Computed values

crystal	space group	case	method	remark	substitution energy [eV]
LaTiO₃	R-3c	N_{O} center, substituted fraction x = 1/18	MS1	doubtful: it includes the strain energy of another functional's geometry	2.1
LaBS₃	C2/m	Al_{B} center, substituted fraction x = 1/8	PBEsol	-	-1.0
In₂Al₂PSb₃	P1	Ge_{Sb} center (site 2 of 3), substituted fraction x = 1/12	PBEsol	-	0.7
B1 NbC	-	Al_{Nb} center, substituted fraction x = 1/27	r2SCAN	doubtful	1.6
W5Mo7	P2/m	Pb substituting for Mo (site 4 of 4), 1 in 14	MACE-MPA-0 (machine-learned potential)	-	3.2
InNbO₄	P2/c	P_{In} center, substituted fraction x = 1/4	PBEsol	-	1.5
In₆NP₂As₃	P1	Sn_{As} center (site 1 of 3), substituted fraction x = 1/12	PBEsol	doubtful	1.5
CdGa₂SnAs₄	I-42m	Bi_{Sn} center, substituted fraction x = 1/5	PBEsol	doubtful	1.1
Gd₃InO₆	Cmc2₁	Sn_{In} center, substituted fraction x = 1/4	PBEsol	-	0.7
Mg₄LaZn₈	C2/m	Mn_{Mg} center, substituted fraction x = 1/8	HSE06	-	0.2
ScCoTiSi₂	C2/m	Mn_{Co} center, substituted fraction x = 1/6	HSE06	-	1.9
W3MoS3Te5	P1	Cl substituting for S (site 3 of 3), 1 in 6	PET-OMat-S (machine-learned potential)	doubtful: it includes the strain energy of another functional's geometry	0.9